Calculated properties

When Y8Si5C (I-4) (+1.2% biaxial strain in the (001) plane) is calculated with hybrid DFT (HSE06), the volume is 24 Å³ per atom.

When the Ca-Sn compound CaSn2 (#164) (uniaxial strain ε = +4.5% along [11-20]) is calculated with DFT (PBEsol) (remark: without LO-TO splitting), the top optical phonon is 162 cm⁻¹.

We ran SCC-DFTB (tight binding) on hexagonal diamond Si (P63/mmc) (-1% biaxial strain in the (11-20) plane) and found that its lowest optical phonon at the zone centre (negative if imaginary) is 121.9 cm⁻¹.

We ran DFT (PBEsol) on the Hf-Ti-Ir compound HfTi2Ir9 (#164) and found that its volume is 14 Å³ per atom.

When Ba2FeO2F2 (#139) is calculated with LDA+U, the largest spin moment on one atom is 3.609 μB.

We ran DFT (r2SCAN) on wurtzite cadmium(II) oxide (uniaxial strain ε = +2% along [1-100]) and found that its energy relative to the unstrained cell is 0.916 meV/atom and its uniaxial stress, positive in tension is 0.805 GPa.

When Cu4SnSiS6 (#8) is calculated with MACE-MPA-0 (machine-learned potential), the volume is 19 Å³ per atom.

We ran DFT (r2SCAN) on ThTlInF6 (P-6) (+3% biaxial strain in the (0001) plane) and found that its energy relative to the unstrained cell is 8.835 meV/atom and its mean in-plane stress, positive in tension is 2.580 GPa.

When Y2SnS4 (C2/m) is calculated with DFT (r2SCAN), the energy of formation is -1.8 eV per atom.

When the Ta-Cr-Ir compound Ta2CrIr (#123) (under 8 GPa pressure) is calculated with MACE-MPA-0 (machine-learned potential), the lowest optical phonon at the zone centre (negative if imaginary) is 92.65 cm⁻¹.

When chalcopyrite ZnGeSb2 (#122) is calculated with DFT (PBEsol), the elastic constant C44 is 35.19 GPa, the Poisson's ratio (Hill average) is 0.275, the longitudinal speed of sound in a polycrystal is 3.972 km/s, the transverse speed of sound in a polycrystal is 2.214 km/s and the elastic Debye temperature is 241.5 K.

We ran SOGGA on the Ba-Au compound Ba2Au (#164) and found that its volume is 46 Å³ per atom.

When the Au-Sn compound Au7Sn (#225) is calculated with PET-MAD-S 1.6 (machine-learned potential), the lowest optical phonon at the zone centre (negative if imaginary) is 47.08 cm⁻¹.

When InGaSb2O8 (#2) is calculated with hybrid DFT (HSE06), the volume is 11 Å³ per atom.

When the La-Au-Zn compound LaAu2Zn2 (#139) (uniaxial strain ε = +1.5% along [001]) is calculated with DFT (PBEsol) (remark: without LO-TO splitting), the top optical phonon is 163 cm⁻¹.

When Bi2OS2 (#129) (+3% (001) biaxial strain) is calculated with vdW-DF-C09, the energy relative to the unstrained cell is 20.50 meV/atom and the mean in-plane stress, positive in tension is 4.770 GPa.